Simulation summary

According to DFT-r2SCAN, the (100) facet of ScZrTi$_2$P$_2$ (I4mm) (slab thickness = 3.7 Å) has an E$_{vac}$ − E$_F$ of 3.5 eV.
According to DFT-r2SCAN, the (100) surface of ZrTi2In5 (I4/mmm) (6.4 Å film) has an E$_{vac}$ − E$_F$ of 4.2 eV.
At the vdW-DF level, the (010) facet of V$_2$Ru (Cmcm) (slab thickness = 12.6 Å) shows an E$_{vac}$ − E$_F$ of 4.2 eV.
At the DFT-PBEsol level, arsenic substituting for selenium (next to 2 Mo and 1 Zr) in a sheet of ZrMoSe$_4$ (substituted fraction x = 1/24) (remark: doubtful: a missing or small moment may come from starting with too little spin, or none) shows an E$_{vac}$ − E$_F$ of 5.3 eV.